| Crystal | Space group | System | Theory | Remark | Result | measured |
|---|---|---|---|---|---|---|
| luzonite-type Ga3InAs4 | - | - | DFT (PBEsol) | doubtful: the gap is so narrow that the bands may be crossed or inverted | theoretical direct band gap 0.081 eV | In0.25Ga0.75As (alloy, F-43m): band gap = 1.18 eV (film, strained on GaAs, optical measurement) |
| orthorhombic TaRuO4 | Cmmm | under 15 GPa | DFT (PBE) | - | density of states N(E) averaged over approximately EF ± 0.2 eV 0.537 states/eV per atom | - |
| cubic AlGa3N4 | P-43m | (001) plane strained biaxially by -0.8% | GFN1-xTB (tight binding) | - | frequency of the lowest Γ-point optical mode (negative values denote imaginary frequencies) 120.2 cm⁻¹ | - |
| orthorhombic TaCu2KSe4 | Ama2 | (010) plane strained biaxially by +2% | DFT (r2SCAN) | - | maximum first-shell K–neighbour separation r_max 3.982 Å; lattice strain Δd/d0 of the (010) planes -1.494 % | - |